We ran HSE06 on the (001) surface of Ge(SO$_3$)$_2$ [#14] (terminated by half a layer of O, with S, O, O, Ge, O, O, S and 2 O beneath, from the bulk band edges) and found that its electron affinity is 4.61 eV.

We ran r2SCAN on the (103) surface of BaSrZn [#107] (terminated by half a layer of Sr, with Zn beneath and, on the other side, terminated by half a layer of Sr, with Ba beneath) and found that its mean surface energy is 0.52 J/m² and its mean tensile surface stress averaged over directions is 0.1 N/m.

When an As vacancy in PbAs$_2$O$_6$ [#162] (at the chemical potential limit most favorable to the defect) is calculated with r2SCAN with HSE06 band edges, the formation energy with Fermi level in mid gap is 5.05 eV.

When a Nb vacancy in foordite SnNb$_2$O$_6$ is calculated with r2SCAN with HSE06 band edges, the emission width at 300 K (electron capture at charge 0) is 0.56 eV.

We ran r2SCAN on a neutral O vacancy in Ba$_3$YB$_9$O$_{18}$ [#176] (12i, frac. coords. 0.12 0.62 0.58, μ_O at the O-rich limit) and found that its unrelaxed formation energy is 6.98 eV and its change of net moment is 0.0 μB.

When a Sn vacancy in TiSnO$_4$ [#65] (at the chemical potential limit most favorable to the defect) is calculated with r2SCAN with HSE06 band edges (remark: By its imaginary polar vibration the perfect crystal would distort at 0 K, and these numbers are for the undistorted form), the formation energy with Fermi level at valence band top (charge +2) is 5.23 eV, the formation energy with Fermi level at valence band top (charge +1) is 5.34 eV, the formation energy with Fermi level at valence band top (charge 0) is 6.48 eV, the formation energy with Fermi level at valence band top (charge -1) is 7.58 eV and the formation energy with Fermi level at valence band top (charge -4) is 11.01 eV.

When interstitial O neighboring a substitutional B impurity at the C site in 4H-SiC [#186] is calculated with HSE06, the net spin moment (charge +2) is 1 μB, the net spin moment (charge +1) is 0 μB and the net spin moment (charge -1) is 0 μB.

When the (010) surface of C$_{10}$H$_{12}$MnN$_2$O$_6$ [#15] (terminated by 2 H (out of O$_2$H$_2$), with 2 O (out of O$_2$H$_2$) and 2 H beneath, from the bulk band edges) is calculated with HSE06, the electron affinity is 1.51 eV.

We ran r2SCAN with HSE06 band edges on interstitial H in La2MgGeO6 [R-3] (in the growth that favours it most) and found that its formation energy with Fermi level at valence band top (charge +1) is -1.18 eV and its formation energy with Fermi level at valence band top (charge -1) is 6.97 eV.

When the C13H13AgN4O3S (-111) surface [P-1, No. 2] (outermost layer H (out of C2H), subsurface O (out of OH), half a plane of C2H2, H (out of OH), 2 C (out of C2H) and H) is calculated with r2SCAN+rVV10, the surface energy is 0.14 J/m².

When a self-trapped hole (STH) in HgZn$_2$Se$_3$ [#9] is calculated with r2SCAN+rVV10 (remark: no self-trapped carrier was found), the trapping energy is 0.00 eV.

We ran HSE06 on the (001) surface of MgPSeS$_2$ [#12] (Se-terminated, with 2 S beneath, from the bulk band edges) and found that its electron affinity is 3.47 eV.

We ran r2SCAN+rVV10 with HSE06 band edges on S on the Mo site in MoSeS [#164] (at the chemical potential limit most favorable to the defect) (remark: further charges may be stable) and found that its formation energy with Fermi level in mid gap is 3.78 eV.

When the (100) surface of BaSrAg$_2$ [#38] (BaAg-terminated, with SrAg beneath) is calculated with r2SCAN, the work function is 2.36 eV.

We ran r2SCAN with HSE06 band edges on a substitutional S impurity at the P site in beta-ZnP$_2$ [#14] (Wyckoff 4e, x = 0.38, y = 0.57, z = 0.72) and found that its unpaired electrons (charge +1) is 0.00, its unpaired electrons (charge 0) is 1 and its unpaired electrons (charge -1) is 0.00.

We ran r2SCAN+U on the (010) surface of K$_4$Fe$_2$O$_5$ [#14] (O-terminated, with O and KFe beneath, from the bulk band edges) and found that its electron affinity is 0.65 eV.